{"formula": "Nb10C7", "sg": "No. 12", "xc": "r²SCAN, Reuss's bound at 300 K", "bulk modulus in the Reuss approximation at T = 300 K from the r2SCAN meta-GGA [GPa]": 227.8}
{"formula": "rankinite (Ca3Si2O7)", "xc": "r²SCAN, Reuss's bound at 300 K", "bulk modulus in the Reuss approximation at T = 300 K from the r2SCAN meta-GGA [GPa]": 87.0}